- As<sub>4</sub>Ga<sub>2</sub>SnZn (I-42m, tetragonal): r2SCAN0 computed E<sub>gap</sub> 1.77 eV
- Br<sub>5</sub>ClInSr<sub>2</sub>Tl (P1, triclinic): GGA-PBEsol (remark: without LO-TO splitting) highest-frequency Γ mode without LO–TO splitting 204 cm^-1
- ordered Mg<sub>0.25</sub>Zn<sub>0.25</sub>Cd<sub>0.5</sub>Te (Pm, monoclinic): r2SCAN+D4 directional harmonic mean hole mass ⟨1/m<sub>h</sub>*⟩⁻¹ 0.340 m0, maximum zone-centre phonon frequency ω<sub>max</sub> of the modelled cell 262.1 cm^-1, ΔE<sub>mix</sub> vs. Pmc21 MgCdTe<sub>2</sub> and Pmc21 ZnCdTe<sub>2</sub> 5.574 meV atom⁻¹
- tungsten diarsenide (WAs<sub>2</sub>) (C2/m, monoclinic), (010) in-plane biaxial strain of +2.4%: PET-OMat-S (machine-learned potential) lowest zone-center optical phonon frequency (negative if imaginary) 116.9 cm^-1